Simulation summary

| compound | space group | case | method | remark | result | measured |
|---|---|---|---|---|---|---|
| WB2 | No. 12 | - | r²SCAN | - | cell parameter a 5.219 Å; lattice constant b 3.010 Å; c 7.202 Å; density ρ 12.43 g cm⁻³; ⟨dNN⟩ 1.935 Å; average distance from W to its 10 nearest neighbors 2.343 Å | WB2 (hexagonal): density 12.75 g/cm³ |
| TaHfS2Se2 | No. 8 | point defect As_Se (next to 3 Ta), substitution level 1/12 | rVV10 | - | DOS near EF (about ±0.4 eV) 0.342 states/eV per atom | - |
| CoY3Te | No. 11 | (110) face, 6.9 Å thin film | HSE | - | DOS near EF (about ±0.2 eV) 0.761 states/eV per atom | - |
| AlCu4Sc | No. 216 | point defect Ge_Al, substitution level 1/4 | GGA-PBEsol | - | DOS near EF (about ±0.4 eV) 0.285 states/eV per atom | - |
| TaCo4Al3 | I4/mmm | Zn substituting for Al (site 2 of 2), 1 in 12 | HSE | doubtful | spin polarization near the Fermi level -21.14 %; net spin magnetic moment per cell 11.37 μB | - |
| PtCo2Fe | No. 99 | neutral point defect V_Co (next to 8 Co and 4 Fe), relative to the pure elements, supercell of 32 atoms | GGA-PBEsol | - | ΔEf 1.9 eV | - |
| Ag5La | No. 216 | neutral point defect La_Ag (16-fold site), 24-atom simulation cell, La-rich chemical potentials | PET-OMAD-S (machine-learned potential) | - | ΔEf -0.6 eV | - |
| Mg2Cd5ZnS8 | Cm | neutral Zn-on-Cd antisite (site 1 of 5), 32-atom cell, from the pure elements | HSE | doubtful: it includes the strain energy of another functional's geometry | ΔEf -0.3 eV | - |
| Sn3TaSSe7 | No. 6 | neutral point defect O_i, periodic cell with 24 atoms | GGA-PBEsol | - | DOS near EF (about ±0.4 eV) 0.199 states/eV per atom | - |
| ordered Ba0.25Sr0.75S | No. 123 | - | HISS | - | calculated Eg 3.7 eV | - |
| SnTiBa2O6 | No. 225 | point defect N_O, substitution level 1/24 | HLE17 | - | net spin magnetic moment per cell 1 μB; largest atomic spin magnetic moment 0.687 μB | - |
| Sr2Ca6IrPd | Fm-3m | neutral Pd interstitial, 30-atom cell | r²SCAN | - | DOS near EF (about ±0.4 eV) 0.652 states/eV per atom | - |
| ReMoTiS6 | No. 8 | nanosheet, 2 layers thick | HSE06+D3(BJ) | - | electron work function 5.6 eV | - |
| Ag2Sn | - | (100) film, about 7 Å thick, with Bi for the outermost Sn | HSE | doubtful | DOS near EF (about ±0.2 eV) 0.178 states/eV per atom | - |
| chalcopyrite ZnGeAs2 | - | point defect Se_Zn, substitution level 1/16 | PET-OMat-S (machine-learned potential) | - | substitution energy E_sub 2.3 eV | - |
| MoSc2O6 | No. 121 | - | HSE | - | cell parameter a 3.873 Å; c 14.58 Å; density ρ 4.280 g cm⁻³; ⟨dNN⟩ 1.923 Å; average distance from Mo to its 4 nearest neighbors 1.754 Å | - |